Simulation summary

| Crystal | Symmetry | Case | Functional | Adsorption energy of N by a learned potential, on a structure that it relaxed and DFT didn't [eV] | Adsorption energy of O by a learned potential, on a structure that it relaxed and DFT didn't [eV] | Adsorption energy of N less that of O by a learned potential, on a structure that it relaxed and DFT didn't [eV] |
|---|---|---|---|---|---|---|
| tetragonal intermetallic OsIr(102) slab | P4/nmm, tetragonal | slab: large | learned potential, on a structure that it relaxed and DFT didn't | -0.85 | -0.02 | -0.83 |
| cubic W3Co2SiC(111) slab | Fd-3m, cubic | slab: large | learned potential, on a structure that it relaxed and DFT didn't | -1.93 | -1.71 | -0.22 |